{"formula": "Sn11Si", "sg": "C2", "xc": "PBEsol", "remark": "doubtful: two programs disagree under PBEsol", "ΔE_mix vs. P43212 Si and P43212 Sn [meV/atom]": 30.55}